First-principles data

| compound | space group | case | method | remark | result |
|---|---|---|---|---|---|
| the reaction CH3CH2CH2CH* → CH3CH2CH2C* + H* on Ni/Si-terminated NiSi(010) (axes b < a < c) | - | - | rev-vdW-DF2 | not checked against measurements | reaction energy (each species adsorbed separately) 0.21 eV |
| clean m-HfO2(-111) | - | C atom (bonded to 2 O, and to O and Hf of the surface) of intact adsorbed CO2, adsorption density 0.76 nm⁻² | r2SCAN ΔSCF on r2SCAN+rVV10 geometries | not checked against measurements | initial-state part of the C 1s shift (relative to C bonded to 2 O in gaseous CO2) 0.11 eV |
| amorphous In-Ga-Zn oxide (In:Ga:Zn = 4:1:1) | - | O atom (bonded to 2 In, 1 Ga and 1 Zn at 1.86 to 2.47 Å), defect-free, quenched sample 3 | r2SCAN with semicore states | such values missed their lab check; a learned potential made the glass | quadrupole coupling C_Q of ¹⁷O 2.31 MHz |
| an O vacancy with added H near the interface of amorphous Al2O3 on bixbyite In2O3(001) | - | 5.2 Å into the amorphous Al2O3 from interface 1 | r2SCAN meta-GGA | one site in one model; one charge is only metastable; the passivant doesn't stay bonded at the defect; includes a wider rearrangement of the stack; the same calculation in HSE06 missed its lab check | transition level above valence band of bixbyite In2O3 (+3/+2) 5.10 eV; transition level above valence band of bixbyite In2O3 (+3/+1) 2.84 eV |
| Gd-doped layered hexagonal Al0.67Sc0.33N (2.08% of cation sites, layers held flat) | - | zero external stress, random alloy modelled by one Al31Sc16GdN48 SQS | r2SCAN meta-GGA | not checked against measurements | lattice constant a 3.452 Å; lattice constant c 4.306 Å |
| H_i in a-In-Ga-Zn-O (In:Ga:Zn = 2:2:1) | - | - | r2SCAN meta-GGA | a learned potential made the glass; not checked against measurements; some of its traps are shallow in r2SCAN, and may ionise in a larger cell | standard deviation over sites of the energy as a hydroxyl beside two trapped electrons less that as a hydride (charge -1) 0.39 eV |
| antipolar o-HfO2 (Pbca) with 3.12% Mg cation substitution compensated by 1.56% vacancies on the O sublattice | - | epitaxially strained to the (111) plane of the polar phase at 0% biaxial strain, in its own lowest-energy orientation, single Hf31MgO63 SQS | r2SCAN+rVV10 | - | volume per cation site 33.03 Å³; mean in-plane stress (positive if tensile) 1.6 GPa |
| amorphous 4:2:3 indium-gallium-zinc oxide | - | In atom (bonded to 6 O; 3.47 Å from the defect) at an O vacancy (charge +2; the missing O was bonded to 3 In; nearest metals In at 2.3 Å, In at 2.4 Å, In at 2.7 Å, Ga at 3.0 Å and Zn at 3.1 Å) | r2SCAN meta-GGA | such values missed their lab check, which had only other elements; a learned potential made the glass; includes a lasting rearrangement of the glass | quadrupole coupling C_Q of ¹¹⁵In -284 MHz; field-gradient asymmetry η 0.61 |
| SiF3N(CH3)2 adsorbed on the (110) facet of tetragonal-phase MoSi2 terminated by molybdenum and silicon | - | - | rev-vdW-DF2 | - | shortest bond from adsorbate N to surface Mo 2.61 Å; C-N bond length within the adsorbate 1.50 Å; N-Si bond length within the adsorbate 1.75 Å; longest Si-F bond length within the adsorbate 1.59 Å |
| a-In-Ga-O (cation ratio In:Ga = 1:1) | - | O atom (bonded to 3 Ga; 2.58 Å from the defect) at an O vacancy (charge 0; the missing O was bonded to 1 In and 2 Ga; nearest metals Ga at 1.6 Å, In at 1.6 Å, Ga at 2.7 Å, Ga at 3.0 Å and In at 3.2 Å) | LAK on r2SCAN geometries | such values missed their lab check; a learned potential made the glass | quadrupole coupling C_Q of ¹⁷O 4.49 MHz |
| the aqueous cleavage of the Si-F bond of Si(OH)3-F by water (helped by HF) | - | 3 further explicit waters, etchant at 1 mol/L, associative path | DLPNO-CCSD(T)/CBS//B3LYP-D4 plus ωB97M-V/SMD solvation | this method missed its lab check | Gibbs energy of the reactant complex relative to the separated reactants (25 °C) 23.5 kJ/mol; Gibbs energy of the first transition state relative to the separated reactants (Si-O forms and 3 H transfers, 25 °C) 70.9 kJ/mol; Gibbs energy of the intermediate relative to the separated reactants (adduct, 25 °C) 62.3 kJ/mol; Gibbs energy of the second transition state relative to the separated reactants (Si-F breaks and H transfer, 25 °C) 88.5 kJ/mol; Gibbs energy of the product complex relative to the separated reactants (25 °C) 46.3 kJ/mol |
| gaseous Mo(SiH3)F4 | - | - | ωB97M-V//ωB97X-D3(BJ) | - | ground-state spin multiplicity 2 |
| Si(001)/SiO2/Al2O3 stack | - | model's 18 O atoms bonded to two Si in the amorphous SiO2 on the channel's lower face in a stack | PBEsol on HSE06 geometries | atoms' shifts narrowly missed their lab check; one small model of the interface; includes this model's interface dipole | mean initial-state O 1s binding-energy shift (relative to the mean line inside the amorphous SiO2 on the channel's upper face) -0.06 eV; lowest initial-state O 1s binding-energy shift (relative to the mean line inside the amorphous SiO2 on the channel's upper face) -0.51 eV; highest initial-state O 1s binding-energy shift (relative to the mean line inside the amorphous SiO2 on the channel's upper face) 0.36 eV |
| isolated neutral Mg–Kr diatomic system | - | vs. E_cm, classical scattering on the repulsive part of V(r), lowest state found | scalar-relativistic LDA | not checked against measurements | momentum-transfer cross section (at 100 eV) 3.56 Å²; momentum-transfer cross section (at 300 eV) 1.94 Å²; momentum-transfer cross section (at 1000 eV) 0.952 Å²; momentum-transfer cross section (at 3000 eV) 0.431 Å² |
| Os2Al3-type Ru2Al3(110) with 7.7 O atoms per nm², deposited at random and annealed | - | mean of 2 samples, 155 Å² surface cell | LAK + Boltzmann transport | the same calculation in r2SCAN missed its lab check on pure metals | diffuseness 1 - p of electron scattering (share of drift momentum lost, 0 if specular) 0.781; added resistivity times thickness per surface of a thick film (averaged over current directions) 40.07 μΩ cm nm; added resistivity times thickness per surface of a thick film (current along [1-10]) 24.15 μΩ cm nm; added resistivity times thickness per surface of a thick film (current along [001]) 55.98 μΩ cm nm |
| MoP | P-6m2, #187 | substrate-free layer, 0.84 nm thick, parallel to the (10-10) plane, thickness: 6 atomic layers, non-equivalent faces, top termination: P, top-side adsorbate: N (ordered, 9.7 atoms/nm²), T = 300 K, J ∥ [1-210] | RPBE on rescaled r2SCAN geometries | not checked against measurements | ballistic conductance per width (Fermi level shifted by -0.2 eV) 6.43 G₀/nm; ballistic conductance per width (Fermi level shifted by -0.1 eV) 5.77 G₀/nm; ballistic conductance per width (Fermi level shifted by +0.1 eV) 5.60 G₀/nm; ballistic conductance per width (Fermi level shifted by +0.2 eV) 5.50 G₀/nm |
| β-Si3N4 | P63/m, #176 | Si-site Sn (SnSi), 1×10²⁰ cm⁻³ defects in the -2 charge state, Sn displaced on relaxation into an interstitial–vacancy-like pair, without phonon–carrier scattering | PBEsol (partly with r2SCAN force constants) + T-matrix and Boltzmann transport | the same calculation in r2SCAN missed its lab check on dopants that give free carriers; this method makes the pure crystal's conductivity far too high | mean phonon-defect scattering rate from the mass change alone (2 THz) 2.2 ns⁻¹; mean phonon-defect scattering rate from the mass change alone (3 THz) 20 ns⁻¹; mean phonon-defect scattering rate from the mass change alone (4 THz) 85 ns⁻¹; mean phonon-defect scattering rate from the mass change alone (6 THz) 160 ns⁻¹; mean phonon-defect scattering rate from the mass change alone (8 THz) 80 ns⁻¹; mean phonon-defect scattering rate from the mass change alone (12 THz) 61 ns⁻¹ |
| vitreous Si4O5N2 | - | one CO2 molecule, lowest-energy interstitial site of one cell, centre 2.72 Å from the nearest pristine host atom, shortest contact with the host C···O 2.74 Å | r2SCAN on r2SCAN+rVV10 geometries | not checked against measurements; a learned potential made the glass; for the intact gas, which may also react with the glass | solution energy (from the free gas, negative if bound) -0.15 eV |
| amorphous InGaZnO4 of low density (5.24 g/cm³) | - | Ga atom (bonded to 4 O; 3.81 Å from the defect) at an O vacancy holding one H (charge +1; as H on metal; the missing O was bonded to 2 Ga and 1 Zn; nearest metals Ga at 1.7 Å, Ga at 1.8 Å, Zn at 3.4 Å, Ga at 3.9 Å and In at 3.9 Å) | HSE06 on r2SCAN geometries | such values missed their lab check; a learned potential made the glass | quadrupole coupling C_Q of ⁷¹Ga -7.8 MHz |
| bulk GaF3 | R-3c | etch reaction GaF3(s) + TMEDA(g) → GaF3(TMEDA)(g) (TMEDA = tetramethylethylenediamine) | ωB97M-V//r2SCAN+rVV10 | only r2SCAN+rVV10 has a lab check's verdict | overall reaction energy per atom removed 0.49 eV |
| the transition state of the gas-phase reaction HfCpCl3 + cyclo[OSiH2OSiH2OSiH2OSiH2] → Hf(OSiH2OSiH2OSiH2OSiH2(cyclo[CHCHCHCHCH]))Cl3 | - | singlet path; second reactant: a molecular model of a siloxane ring of four Si; surface modeled: silica | ωB97X-D3(BJ) | another of the model's groups binds in the highest saddle, which may lie too low | Hf-C distance (breaking bond) 2.61 Å; Hf-C Mayer bond order (breaking bond) 1.05; Si-O distance (breaking bond) 1.79 Å; Si-O Mayer bond order (breaking bond) 0.75; Hf-O distance (forming bond) 2.23 Å; Hf-O Mayer bond order (forming bond) 0.39 |
| reaction SiCl2Br(g) + e⁻ → SiClBr⁺(g) + Cl⁻(g) + e⁻ | - | - | CCSD(T)//ωB97X-D3(BJ) | not checked against measurements | thermochemical threshold energy at 0 K 8.70 eV |
| alpha-Al2O3 | R-3c | interstitial Ir, charge -1, atom: Al with 5 O at 1.75 to 2.25 Å and 1 Ir at 2.20 Å, 2.2 Å from the defect | r2SCAN meta-GGA | - | Bader charge of Al (ground state) 2.43 e; change in the Bader charge of Al (from the perfect crystal) -0.08 e |
| H3PO4-mediated Si–N bond cleavage in the Si(OH)2F-NHSiH3 cluster model of SiN_x in water | - | associative pathway, 3 additional explicit waters, etchant concentration 1 mol/L | ωB97M-V/SMD//B3LYP-D4 | this method missed its lab check | electronic energy of the reactant complex relative to the separated reactants -51.4 kJ/mol; electronic energy of the first transition state relative to the separated reactants (Si-O forms) -41.0 kJ/mol; electronic energy of the first intermediate relative to the separated reactants (adduct) -50.1 kJ/mol; electronic energy of the second transition state relative to the separated reactants (H transfer) -36.3 kJ/mol; electronic energy of the second intermediate relative to the separated reactants (adduct) -82.8 kJ/mol; electronic energy of the third transition state relative to the separated reactants (Si-N breaks) -54.3 kJ/mol |